Calculated properties

Ga15Mo8SbO48 in Fmm2 was studied in r2SCANh (remark: the magnetic order is undecided), where its maximum atomic magnetic moment μ_max equals 0.52 Bohr magnetons and its magnetization equals 0.00 T. Within r2SCAN+rVV10, TbB in R-3m (remark: 4f moments left out; the magnetic order is undecided) is found to have a maximum atomic magnetic moment μ_max of 0.02 Bohr magnetons, a magnetization of 0.03 T and a spin polarization ratio at the Fermi energy (absolute value) of 4 %. FeZn in P4/mmm was studied in r²SCAN, where its maximum atomic magnetic moment μ_max equals 2.73 Bohr magnetons, its magnetization equals 1.18 T, its spin polarization ratio at the Fermi energy (absolute value) equals 39 % and its E(lowest non-FM order) − E(FM) equals 49 meV per magnetic atom. Within r²SCAN, TiNbFe4 in P-3m1 is found to have a maximum atomic magnetic moment μ_max of 2.65 Bohr magnetons, a magnetization of 1.15 T and a spin polarization ratio at the Fermi energy (absolute value) of 31 %. Fe2InO4 in C2/m was studied in r²SCAN, where its maximum atomic magnetic moment μ_max equals 3.51 Bohr magnetons, its magnetization equals 0.00 T and its E(lowest non-FM order) − E(FM) equals -92 meV per magnetic atom. Sc6CoNi2 in Immm was studied in r²SCAN, where its maximum atomic magnetic moment μ_max equals 1.36 Bohr magnetons, its magnetization equals 0.00 T, its spin polarization ratio at the Fermi energy (absolute value) equals 0.00 % and its E(lowest non-FM order) − E(FM) equals -24 meV per magnetic atom. Within r²SCAN, LaYBi in I4/mmm is found to have a maximum atomic magnetic moment μ_max of 0.55 Bohr magnetons, a magnetization of 0.21 T, a spin polarization ratio at the Fermi energy (absolute value) of 14 % and an E(lowest non-FM order) − E(FM) of 19 meV per magnetic atom. Within r²SCAN, cubic perovskite BaPaO3 is found to have a maximum atomic magnetic moment μ_max of 0.73 Bohr magnetons, a magnetization of 0.00 T and an E(lowest non-FM order) − E(FM) of -4 meV per magnetic atom. Within r²SCAN, V2SiO5 in P-1 (remark: the magnetic order is undecided) is found to have a maximum atomic magnetic moment μ_max of 1.47 Bohr magnetons, a magnetization of 0.00 T and an E(lowest non-FM order) − E(FM) of -33 meV per magnetic atom. Co8O2(TeO6)(AsO4)2 in Cmce was studied in r2SCAN+U, where its maximum atomic magnetic moment μ_max equals 2.60 Bohr magnetons, its magnetization equals 0.00 T and its E(lowest non-FM order) − E(FM) equals -20 meV per magnetic atom. Within r²SCAN, Mn2Fe in I4/mmm is found to have a maximum atomic magnetic moment μ_max of 3.31 Bohr magnetons, a magnetization of 0.00 T, a spin polarization ratio at the Fermi energy (absolute value) of 0.00 % and an E(lowest non-FM order) − E(FM) of -152 meV per magnetic atom. La4Bi2Te in P4/mmm was studied in r2SCAN+rVV10 (remark: the magnetic order is undecided), where its maximum atomic magnetic moment μ_max equals 0.07 Bohr magnetons, its magnetization equals 0.03 T, its spin polarization ratio at the Fermi energy (absolute value) equals 10 % and its E(lowest non-FM order) − E(FM) equals 0.0 meV per magnetic atom. cobalt orthosilicate in Imma was studied in r2SCAN+U, where its maximum atomic magnetic moment μ_max equals 2.62 Bohr magnetons, its magnetization equals 0.00 T and its E(lowest non-FM order) − E(FM) equals -11 meV per magnetic atom. As measured, Co2SiO4 (Pnma) has an ordered moment of 3.9 μB (for Co, 4.2 K, Co1 (4a) site, neutron diffraction). Within r²SCAN, CeNiZn4 in P-6m2 is found to have a maximum atomic magnetic moment μ_max of 0.87 Bohr magnetons, a magnetization of 0.00 T, a spin polarization ratio at the Fermi energy (absolute value) of 0.00 % and an E(lowest non-FM order) − E(FM) of -5 meV per magnetic atom. Within r2SCAN+rVV10, Pd4Zn in R-3m (remark: the magnetic order is undecided) is found to have a maximum atomic magnetic moment μ_max of 0.29 Bohr magnetons, a magnetization of 0.00 T, a spin polarization ratio at the Fermi energy (absolute value) of 0.00 % and an E(lowest non-FM order) − E(FM) of 0.0 meV per magnetic atom. Within GGA-PBEsol, Sr5Bi3 in P63/mcm (remark: the magnetic order is undecided) is found to have a maximum atomic magnetic moment μ_max of 0.05 Bohr magnetons, a magnetization of 0.03 T and a spin polarization ratio at the Fermi energy (absolute value) of 9 %. Within r2SCAN+U, CaNiO2 in R-3m is found to have a maximum atomic magnetic moment μ_max of 1.70 Bohr magnetons, a magnetization of 0.00 T and an E(lowest non-FM order) − E(FM) of -1 meV per magnetic atom. Within r2SCAN+U+rVV10, Magnéli phase W10O29 (remark: the magnetic order is undecided) is found to have a maximum atomic magnetic moment μ_max of 0.09 Bohr magnetons, a magnetization of 0.00 T, a spin polarization ratio at the Fermi energy (absolute value) of 14 % and an E(lowest non-FM order) − E(FM) of 4 meV per magnetic atom. Within r²SCAN, CeRhCd in Cmcm (remark: the magnetic order is undecided) is found to have a maximum atomic magnetic moment μ_max of 0.40 Bohr magnetons, a magnetization of 0.00 T, a spin polarization ratio at the Fermi energy (absolute value) of 0.00 % and an E(lowest non-FM order) − E(FM) of 0.0 meV per magnetic atom. Within r2SCAN+U, MgTi3O6 in R-3 is found to have a maximum atomic magnetic moment μ_max of 0.45 Bohr magnetons, a magnetization of 0.00 T and an E(lowest non-FM order) − E(FM) of -23 meV per magnetic atom. CrCoP in Pnma was studied in r²SCAN, where its maximum atomic magnetic moment μ_max equals 2.16 Bohr magnetons, its magnetization equals 0.00 T, its spin polarization ratio at the Fermi energy (absolute value) equals 0.00 % and its E(lowest non-FM order) − E(FM) equals -89.9 meV per magnetic atom. Within r2SCAN+U, Li5Mn2Fe3O10 in P-1 is found to have a maximum atomic magnetic moment μ_max of 3.97 Bohr magnetons, a magnetization of 0.00 T and an E(lowest non-FM order) − E(FM) of -79 meV per magnetic atom. Within r²SCAN, Nb4VS8 in P63/mmc (remark: the magnetic order is undecided) is found to have a maximum atomic magnetic moment μ_max of 1.77 Bohr magnetons, a magnetization of 0.09 T, a spin polarization ratio at the Fermi energy (absolute value) of 11 % and an E(lowest non-FM order) − E(FM) of -1 meV per magnetic atom. Within r2SCAN+rVV10, Cu8Mg16In7TaSe32 in P1 (remark: the magnetic order is undecided) is found to have a maximum atomic magnetic moment μ_max of 0.96 Bohr magnetons, a magnetization of 0.01 T and an E(lowest non-FM order) − E(FM) of 0.0 meV per magnetic atom.